Pb3STeSe [Cmcm] by DFT (r2SCAN) (remark: doubtful: the cell and its end members may not have kept one structure) => mixing energy relative to Pb₃SSe₂ and Pb₃STe₂ in the I4/mmm structure 15.08 meV/atom